Calculated properties

crystal & space group & system & theory & result \\
\hline
GeSi3C3Sn & Pm & neutral Sn-on-Ge antisite, 32-atom cell & MS-PBEl & density of states within about 0.4 eV of the Fermi level 0.111 states/eV per atom \\
Co2PdNi5 & R3m & - & vdW-DF-C09 & density of states within about 0.4 eV of the Fermi level 1.375 states/eV per atom; spin polarisation near the Fermi level -63.23 %; largest spin moment on one atom 1.704 μB \\
V₂Cu & Fmmm & - & LDA & density of states within about 0.4 eV of the Fermi level 0.905 states/eV per atom \\
TaRuPd₂ & P4/mmm & Mn atom occupying a Ru lattice site, 1 of 8 replaced & optPBE-vdW & density of states within about 0.4 eV of the Fermi level 0.609 states/eV per atom; spin polarisation near the Fermi level -7.98 %; net spin moment of the cell 3.45 μB; largest spin moment on one atom 2.849 μB \\
Mo₂Ir₃Co₃ & P6̄m2 & - & r²SCAN & density of states within about 0.4 eV of the Fermi level 0.608 states/eV per atom; spin polarisation near the Fermi level -9.63 %; largest spin moment on one atom 1.477 μB \\
BaAg₂Zn₂ & I4/mmm & Ga atom occupying a Zn lattice site, 1 of 10 replaced & r²SCAN & density of states within about 0.4 eV of the Fermi level 0.481 states/eV per atom \\
Hf4CuSi & P4/mcc & neutral O interstitial, 24-atom cell & PBEsol & density of states within about 0.4 eV of the Fermi level 0.835 states/eV per atom \\
YTiNbIr₂ & I4̄m2 & - & r²SCAN & density of states within about 0.4 eV of the Fermi level 0.639 states/eV per atom \\
LuAg₄ & C2/m & neutral Lu-site vacancy, 30 atoms per supercell & HISS & density of states within about 0.4 eV of the Fermi level 0.290 states/eV per atom \\
TiNb₃B₄ & Pmm2 & C atom occupying a B lattice site (site 4 of 4), 1 of 16 replaced & PBEsol & density of states within about 0.4 eV of the Fermi level 0.255 states/eV per atom \\
Ni₂Al₃ & I4/mmm & - & AM05 & density of states within about 0.4 eV of the Fermi level 0.275 states/eV per atom \\
NiSnSb & R-3m & In substituting for Sn, 25% In & PBEsol & density of states within about 0.4 eV of the Fermi level 0.476 states/eV per atom \\